SnGeSi2As4 (C2/m)
functional: r2SCAN+rVV10
density: 4.63 g/cm³
energy above competing phases: 67 meV/atom
cohesive energy: 3.70 eV/atom

LiGaSe2 (P-4m2)
functional: r2SCAN+rVV10
density: 4.30 g/cm³
energy above competing phases: 21 meV/atom
cohesive energy: 3.53 eV/atom
lab value: LiGaSe2 (Pna21): density = 4.24 g/cm³ (single crystal, calculated from X-ray cell)

MgZrAs2 (P-3m1), (10-10) face
functional: DFT-r2SCAN
work function: 5.06 eV

Rh2CoGa (Fm-3m)
functional: DFT-r2SCAN
formation energy: -0.37 eV/atom